Simulation summary

Q: What does BEEF-vdW give for InScS2 (#3) (remark: doubtful: it includes the strain energy of another functional's geometry)?
A: The formation energy is -1.1 eV/atom.

Task: estimate the PET-OMat-S (machine-learned potential) result for PdCuAuIn (#47).
Answer: formation energy -0.3 eV/atom